crystal	space group	case	functional	remark	energy of formation [eV per atom]	measured
AlGa3As4	Cm	-	r²SCAN+D3(BJ)	doubtful: it includes the strain energy of another functional's geometry	-0.47	-
CuInB2C2	P-3m1	-	GGA-PBEsol	-	0.32	-
BaCa2F6	P-3m1, No. 164	-	GGA-PBE	-	-4.06	-
GeHf2C2Sn	Imm2	-	r²SCAN	doubtful: it includes the strain energy of another functional's geometry	0.01	-
cubic PbTiO3	Pm-3m, No. 221	-	optB86b-vdW	-	-2.55	PbTiO3 (tetragonal, P4mm): formation enthalpy -1145.2 kJ/mol (298 K)
SnMoSe4	P2/m, No. 10	-	PET-OMat-S (machine-learned potential)	doubtful: it includes the strain energy of another functional's geometry	-0.30	-
rutile PtO2	-	-	GGA-PBEsol	-	-0.56	PtO2 (phase not stated): formation enthalpy -134 kJ/mol (298 K)
Ge2As2Te5	P-3m1, No. 164	P-3m1 ordered phase, 0% dissimilar pairs	vdW-DF	doubtful: it includes the strain energy of another functional's geometry	0.08	-
Co3Ag3Ga2	Pmmm, No. 47	-	MACE-MPA-0 (machine-learned potential)	-	0.15	-
KLaHfTiO6	F-43m, No. 216	-	r²SCAN	-	-3.45	-
SrInCrO4	I4mm, No. 107	-	rSCAN	not the ground state; doubtful: it includes the strain energy of another functional's geometry	-2.24	-
LuCo3B2	P6/mmm, No. 191	-	DFT-LDA	doubtful: it includes the strain energy of another functional's geometry	-0.61	-
TiReGe	P-62m, No. 189	-	SevenNet-0 (machine-learned potential)	-	-0.47	-
NbC	P-6m2, No. 187	-	SCAN	doubtful: it includes the strain energy of another functional's geometry	-0.20	NbC (NaCl type, Fm-3m): formation enthalpy -33.6 kcal/mol (298 K)
Pt6ZnSn	P4/mmm, No. 123	-	PET-OMat-S (machine-learned potential)	-	-0.36	-
VW7N8	P3m1	-	optB88-vdW	doubtful: it includes the strain energy of another functional's geometry	-0.68	-
YbGePBr	R3m, No. 160	-	rev-vdW-DF2	-	-1.16	-
SiC	P63/mmc	-	PW91	doubtful: it includes the strain energy of another functional's geometry	0.59	SiC (cubic, F-43m): formation enthalpy -66.9 kJ/mol (298 K)
PbC2SiO8	P3m1, No. 156	-	GGA-PBEsol	-	-0.77	-
TaNbN2	P-6m2	-	RPBE	doubtful: it includes the strain energy of another functional's geometry	-0.99	-
PdPtNi6	Pmm2, No. 25	FM state	DFT-LDA	doubtful: it includes the strain energy of another functional's geometry	0.02	-
SrScCuS3	Cmcm	-	GGA-PBE	doubtful: it includes the strain energy of another functional's geometry	-1.61	-
Ba2ZnO3	C2/c, No. 15	-	GGA-PBEsol	-	-2.33	-
LaTeVO6	Cc	-	PBE+U	-	-2.60	-